First-principles data

Calculations on MgCdSnSeS2 [Cm] with mBEEF (remark: doubtful) yield an effective mass of electrons of 0.28 mₑ. With MVS, we obtain for hexagonal BaKSb [P6$_{3}$/mmc] an effective mass of electrons of 0.33 mₑ. With r2SCAN, we obtain for cubic ZrCaH$_{6}$ [Fm-3m] an effective mass of electrons of 1.25 mₑ. With r2SCAN+D3(BJ)-ATM, we obtain for KIrTe2 [P-3m1] an effective mass of electrons of 0.31 mₑ. Calculations on Cd4HgSe2Te3 [Imm2] with AM05 (remark: doubtful: the gap is so narrow that the bands may be inverted) yield an effective mass of electrons of 0.03 mₑ. Calculations on hexagonal GaInSSe [P6$_{3}$mc] with r2SCAN yield an effective mass of electrons of 0.19 mₑ. Calculations on monoclinic Hg$_{3}$Zn$_{2}$MgSe$_{4}$Te$_{2}$ [Cm] with r2SCAN+D3(BJ) yield an effective mass of electrons of 0.08 mₑ. Calculations on monoclinic PtSeBr$_{2}$ [P2$_{1}$/m] with r2SCAN+rVV10 yield an effective mass of electrons of 0.52 mₑ. With LDA, we obtain for monoclinic Mg$_{4}$SrS$_{2}$O$_{3}$ [Cm] an effective mass of electrons of 0.30 mₑ. With PBEsol+D3, we obtain for trigonal Zn$_{5}$CdS$_{3}$Se$_{3}$ [P3m1] an effective mass of electrons of 0.13 mₑ. Calculations on rhombohedral BiCdSbTe [R3m] with r2SCAN (remark: doubtful) yield an effective mass of electrons of 0.22 mₑ. Calculations on orthorhombic ScLuS$_{2}$F$_{2}$ [Imma] with MVS yield an effective mass of electrons of 0.48 mₑ. Calculations on monoclinic Al$_{2}$GaInSb$_{4}$ [Cm] with r2SCAN+D3(BJ) yield an effective mass of electrons of 0.08 mₑ. Calculations on LaMnAsO6 [P312] with PBEsol yield an effective mass of electrons of 1.09 mₑ. Calculations on trigonal Zn$_{2}$HgCd$_{3}$S$_{6}$ [P3m1] with r2SCAN yield an effective mass of electrons of 0.14 mₑ. Calculations on AlGaPSb [Pmc21] with r2SCAN yield an effective mass of electrons of 0.18 mₑ.